Calculated properties

When Y on Dy's site in Dy2O3 (space group Ia-3) (on the 8a site with 6 O neighbours at a mean 2.28 Å) is calculated with r2SCAN meta-GGA (remark: this charge state isn't settled), the d_min(Y–O), q = +1 is 2.21 Å and the displacement of Y from the lattice site in charge state +1 is 0.09 Å.
When the (111) CTB in InP (indium(III) phosphide) (space group F-43m) (rotation twin, in-plane biaxial strain of −2%, repeat distance 34 Å along the normal) is calculated with HSE06 on r2SCAN geometries (remark: not checked against measurements), the calculated reference band gap, defect-free bulk is 1.414 eV.
We ran r2SCAN meta-GGA on a Ga atom (bonded to 4 O; 3.95 Å from the defect) at interstitial H (charge -1; as a hydroxyl; nearest metals Ga at 2.4 Å, Zn at 2.5 Å, In at 2.5 Å, Zn at 3.0 Å and In at 3.0 Å) in low-density a-InGaZnO4 (ρ = 4.75 g/cm³) (remark: such values missed their lab check; a learned potential made the glass; it may ionize in a larger cell; metals trap two of the electrons, and in HSE06 such forms are almost never as stable as charge +1) and found that its ⁷¹Ga quadrupolar coupling constant C_Q is 28.3 MHz and its η_Q is 0.20.
When the gas-phase reaction Ag(Me-amd) → Ag + Me-amd (Me-amd: N,N'-dimethylacetamidinato) is calculated with a collision-limit estimate on ωB97M(2)//PBE0-D3(BJ) (remark: not checked against measurements), the log10(k∞,max/s⁻¹) at 200 °C is -5.5, the log10(k∞,max/s⁻¹) at 300 °C is -1.7 and the log10(k∞,max/s⁻¹) at 400 °C is 0.9.
When SiHOC(CH3)(CHC(CH3)(O)) adsorbed on Sc/Si-terminated ScSi(010) (axes c < a < b) is calculated with rev-vdW-DF2 (remark: the program warned about an electronic state), the r_max(C–O), adsorbate-internal bonds is 1.44 Å, the O-Si bond length of the adsorbed species is 1.79 Å and the Si-H bond length of the adsorbed species is 1.58 Å.
We ran r2SCAN meta-GGA on the 180° domain wall on (100) in polar orthorhombic (Pca21) Hf0.5Zr0.5O2 (with the tetragonal pattern kept and the polar layers shifted by half a cell, cations ordered in planes that alternate along c, at -1% biaxial strain across the polar axis) (remark: not checked against measurements) and found that its wall energy is 441.9 mJ/m², its DW motion barrier for a uniform one-step displacement of the whole wall, O confined to its cation tetrahedron is 9.5 mJ/m² and its ΔP across the wall (O staying in its cation tetrahedron) is 110.7 μC cm⁻².
We ran transition-state theory on r2SCAN+rVV10 on the reaction [C5H7O2]* + Ru(C6H6)(chd) → [C5H7O2]Ru(C6H6)* + chd (Ru(C6H6)(chd) = (benzene)(1,3-cyclohexadiene)ruthenium) at a full inhibitor layer of acetylacetone (enol) (bound by Hacac → C5H7O2* + ½ H2; 2.5 per nm²) on clean Ru(0001) (1.57 nm² supercell, gas pressure 10 Pa) (remark: not checked against measurements; from a constrained structure, not a true saddle; with estimated vibrations) and found that its log10 A (s⁻¹), reaction from the adsorbed state, 250 °C is 12.9 and its log10(k/s⁻¹) from the adsorbed state at 250 °C is -15.1.
We ran r2SCAN molecular dynamics on the nitrogen recoil atom in AlN (aluminum nitride) (space group P63mc) (wurtzite phase, primary knock-on atom with 4 Al nearest neighbors, 192-atom simulation cell, T = 0 K, initial velocity along [-0.37 1 -0.63 0.32], 20° from the vector to a nearest neighbor, aimed 0.7 Å wide of the Al atom 1.8 Å ahead, one 39.1 eV recoil event) and found that its number of aluminum vacancies remaining is 0.00, its number of nitrogen vacancies remaining is 1, its residual misplaced atom count (interstitial, shifted or anti-site) is 2, its like-atom replacement count is 1 and its final displacement of the primary knock-on atom is 3.0 Å.
When PtSn4-type IrSn4 (at the r2SCAN equilibrium geometry, lattice constants ordered c < a < b) is calculated with r2SCAN + SOC + Boltzmann transport with a constant mean free path (remark: the same calculation in r2SCAN missed its lab check), the Hall carrier density at 295 K from the absolute value of the average Hall coefficient is 1.92 ×10²² cm⁻³ and the Hall mobility per nanometre of carrier mean free path (T = 295 K) is 1.55 cm2/V·s.
When an ordered monolayer of the amine C6H7N (R-NH2 → RNH2*, R = phenyl) on clean (100) facet of TiN is calculated with optB88-vdW on rev-vdW-DF2 geometries (remark: not checked against measurements; a small difference, which magnifies errors), the incremental reaction energy per added molecule (3.20 → 3.74 nm⁻², negative if exothermic) is -0.8 eV and the incremental reaction energy per added molecule (3.74 → 4.48 nm⁻², negative if exothermic) is -0.8 eV.
When Ni on the B site in cubic boron arsenide (space group F-43m) (q = -1, S = 2/2, without phonon–carrier scattering, n_def = 1×10²⁰ cm⁻³) is calculated with PBEsol (partly with r2SCAN force constants) + T-matrix and Boltzmann transport (remark: the same calculation in r2SCAN missed its lab check on dopants that give free carriers; leaves out scattering by the defect's spin or reorientation; from a small supercell, whose images affect the defect strongly; sensitive to a small gap between the defect's levels), the mode-averaged phonon scattering rate at 1.5 THz due solely to defect-induced mass disorder is 0.11 ns⁻¹, the mode-averaged phonon scattering rate at 2 THz due solely to defect-induced mass disorder is 0.41 ns⁻¹, the mode-averaged phonon scattering rate at 3 THz due solely to defect-induced mass disorder is 3.5 ns⁻¹, the mode-averaged phonon scattering rate at 4 THz due solely to defect-induced mass disorder is 24 ns⁻¹, the mode-averaged phonon scattering rate at 6 THz due solely to defect-induced mass disorder is 14 ns⁻¹ and the mode-averaged phonon scattering rate at 8 THz due solely to defect-induced mass disorder is 6.4 ns⁻¹.
We ran detailed balance with unit sticking on rev-vdW-DF2 on Al(CH3)2F on Al/Ir-terminated IrAl(110) (remark: this method missed its lab check on binding energies) and found that its base-10 logarithm of the desorption rate constant in s⁻¹ at 200 °C is -2.3, its base-10 logarithm of the desorption rate constant in s⁻¹ at 300 °C is 1.3 and its base-10 logarithm of the desorption rate constant in s⁻¹ at 400 °C is 3.8.
We ran r2SCAN+rVV10 on perovskite CaTiO3 with 7 Sn for Ti in 8 formula units (one quasi-random cell, stress-free, space group P-1, pseudocubic axes a ≤ b ≤ c) (remark: not checked against measurements) and found that its unit-cell dimension a is 3.920 Å, its lattice constant b is 3.932 Å, its lattice parameter c is 3.933 Å, its V per formula unit is 60.60 Å^3, its average cation–anion–cation bond angle between linked octahedra is 147.1 ° and its largest departure of a unit-cell angle from 90° is 1.7 °.
We ran DFT-LDA on rutile TiO2 with 2 Ti replaced by Al and 1 oxygen vacancy in a supercell of 16 formula units (lowest-energy configuration found, (110) film strained 50% of the way to the IrO2 lattice, space group Cm, ideal rutile axes with a ≤ b) (remark: not checked against measurements; the rutile cell can't hold a distortion that may lower it; for one orientation of the dopants) and found that its unit-cell dimension a is 4.480 Å, its lattice constant b is 4.480 Å, its lattice parameter c is 3.026 Å, its V per formula unit is 30.37 Å^3 and its largest departure of a unit-cell angle from 90° is 0.9 °.
When the etch reaction HfF4(s) + 3 H2(g) → HfH3F(g) + 3 HF(g) of crystalline HfF4 (space group C2/c) is calculated with RPBE//r2SCAN+rVV10 (remark: only r2SCAN+rVV10 has a lab check's verdict), the ΔE_overall per atom removed is 6.97 eV.
When the γ-line for a rigid shift of 1/2[1-10] on the (111) plane of Ge (germanium) (space group Fd-3m) (on the shuffle plane, hole density n_h = 2×10²⁰ /cm³ (free carriers)) is calculated with PBEsol on r2SCAN geometries (remark: not checked against measurements), the unstable stacking fault energy γ_usf with in-plane relaxation also allowed is 1131 mJ/m².